{"compound": "SiGe (F-43m) with Mg on 1.56% of the Ge sites (3.7×10²⁰ cm⁻³)", "system": "ordered alloy, periodic array of neutral dopants, at the undoped r2SCAN lattice, no spin-orbit coupling", "method": "r²SCAN", "remark": "not checked against measurements; its carriers are neither clearly free nor bound", "height of the L valley above the bottom of the conduction band in the pure host [eV]": 0.421, "doping-induced shift of the L valley relative to the conduction band edge [eV]": -0.005}